First-principles data

| Crystal | Symmetry | System | Theory | Remark | Result |
|---|---|---|---|---|---|
| amorphous phase of Nb2O5 | - | one triplet O2 molecule, in one cell's bottleneck (nearest atom of the empty glass 1.9 Å from its center), at the TS, where the tightest contact is O···O at 2.32 Å | r2SCAN+rVV10 | a learned potential made the glass; the search can miss sites where the gas takes an electron or reacts; what the saddle joins is unconfirmed; the top is approximate, as no saddle converged | highest harmonic vibrational wavenumber of the guest in the rigid glass 1510 cm^-1; 2nd highest harmonic vibrational wavenumber of the guest in the rigid glass 340 cm^-1; 3rd highest guest harmonic frequency in the frozen-host approximation 310 cm^-1; 4th highest harmonic frequency of the guest (host atoms fixed) 240 cm^-1; 5th highest harmonic frequency of the guest (host atoms fixed) 230 cm^-1 |
| acid hydrolysis of the Al–N bond in the AlN cluster model Al(OH)2(H2O)-NH2 by aqueous H3O⁺ | - | hydrolysis in 1 M etchant with 3 extra explicit solvent waters | ωB97M-V/SMD//B3LYP-D4 | this method missed its lab check; the metal has fewer neighbors than in many solids, so may react far more easily than its film; the metal may hold too few waters; ωB97M-V's barriers on metals are below measured ones | activation free energy at 25 °C (largest rise from the reactants or any earlier minimum) 38.4 kJ mol⁻¹; log10 of the Eyring rate constant per bond (s⁻¹) at 25 °C and 1 M etchant 6.1 |
| initially bare α-quartz SiO2(0001), closed by siloxane bridges, after replacing 3.5 O per nm² by S | - | cell area 1.44 nm² | r2SCAN+rVV10 | from a provisional projection | back-bond strength as mean ICOHP before modification, Si–O bonds that stay intact at surface Si bonding to 1 added S -9.11 eV; mean ICOHP per intact Si–O back bond in the modified surface, surface Si carrying 1 added S -8.75 eV |
| deposition of one formula unit of solid ScSi from one ScBr3(g) and 5/2 SiH2Cl2(g), releasing 3/2 SiBr2(g) and 5 HCl(g) | - | - | ωB97M(2) with measured sublimation enthalpies and rev-vdW-DF2's formation energy of the solid | the same calculation in ωB97M-V missed its lab check | heat of reaction at 298 K (ΔH) 6.17 eV |
| Mo3Al | Pm-3n, No. 223 | tungsten at the molybdenum position (WMo) | RPBE on r2SCAN geometries | not checked against measurements | heat of solution of tungsten (references: bulk W and bulk Mo) 0.22 eV |
| one Sn atom on free-standing monolayer 1H-MoTe2 with one Mo vacancy | - | - | rev-vdW-DF2 on r2SCAN+rVV10 geometries | the same calculation in r2SCAN+rVV10 missed its lab check | binding energy at the most stable site, relative to the free atom (positive = bound) 4.00 eV; ETS − E_free atom for penetration through the sheet -2.18 eV; relative energy of the deepest site (zero: adatom on pristine sheet) -2.82 eV; energy of the penetration transition state referenced to the adatom on the pristine sheet -1.00 eV |
| bare Ge(100), with buckled dimers (p(2×2)) | - | reaction Zr(NMe2)4 → Zr(NMe2)3* + NMe2* (dissociative adsorption), 1.28 nm² cell | HSE06-D3(BJ)//r2SCAN+rVV10 | r2SCAN+rVV10 missed its lab check on barriers; crowded by its periodic images; the saddle may be that of another motion | barrier height referenced to the adsorbed state 0.31 eV; energy of the transition state above the separated reactants -2.79 eV; barrier for the reverse reaction 0.09 eV |
| GaN(10-10) (clean surface) | - | C atom (bonded to 3 H and N; one of 2 alike) of intact adsorbed HNMe2, surface coverage 1.01 nm⁻² | r2SCAN ΔSCF on r2SCAN+rVV10 geometries | not checked against measurements | ΔBE(C 1s) relative to C bonded to 3 H and N in HNMe2(g) 0.09 eV; initial-state part of the C 1s shift (relative to C bonded to 3 H and N in gaseous HNMe2) 1.69 eV; final-state (screening) part of the C 1s shift (relative to C bonded to 3 H and N in gaseous HNMe2) -1.60 eV |